rhombohedral MoLa6O12 in R-3, no. 148 / r2SCAN+rVV10 / formation energy -3.5 eV/atom
triclinic MnGa7B8F32 in P1, no. 1, (10-1) surface / DFT-r2SCAN / surface energy 0.1 J/m2
tetragonal Al5AgTe8 in P-42m, no. 111 / DD-r2SCANH with spin-orbit coupling / excess of the least direct gap over the band gap by DD-r2SCANH 0.05 eV
W5N6 in P63/mcm, (11-22) surface / DFT-r2SCAN / work function 4.5 eV
orthorhombic MgSi in Cmcm, no. 63 / DFT-r2SCAN / formation energy 0.0 eV/atom
orthorhombic Sn3Pd5Ba2 in Ibam, no. 72, (211) surface / DFT-r2SCAN / surface energy 0.8 J/m2
orthorhombic Hg4TeSe3 in Pmm2, no. 25 / HSE06+D3 / calculated band gap 0.0 eV
tetragonal NiMo9Si6 in I-42m, no. 121, (110) surface, spin-unpolarized / DFT-r2SCAN / work function 4.7 eV
Zr2Mn3Ni in R-3m, (02-21) surface / DFT-r2SCAN / surface energy 1.9 J/m2
maslovite (PtBiTe) / r2SCAN+rVV10 / volume 25 Å³/atom
monoclinic Zn4Cd4Mg8TeS15 in Cm, no. 8 / r2SCANh / calculated band gap 3.0 eV
YInTe3 in Ama2 / r2SCAN+rVV10 / net magnetic moment 0.0 μB/atom
Ca2Hf3O8 in C2/m, interstitial Cu / the study of a defect (r2SCAN, against HSE06's band edges) / defect's formation energy in mid-gap, under the growth that favours it 1.52 eV / interstitial's formation energy in mid-gap, from its element 1.52 eV
hexagonal GaV3C2 in P63/mmc, no. 194, hydrogen interstitial (H(i)) / DFT-r2SCAN / binding energy of one added H atom -0.73 eV / volume that one added H atom takes up 2.9 Å³ / change of the cell's net moment with one H atom added 0.00 μB
tetragonal BiIn2Se in I41/amd, no. 141 / r2SCAN+rVV10 / formation energy -0.3 eV/atom
Zr6AlTe2 in P-62m / DFT-PBEsol / net magnetic moment 0.0 μB/atom